| Crystal | Symmetry | System | Theory | Remark | Volume [Å³ per atom] |
|---|---|---|---|---|---|
| Ti2MoFe | P2/m | -1% uniaxial strain along [001] | EAM (force field) | doubtful: it relaxed to a cell whose proportions differ from the given one's by over 8% | 15.4 |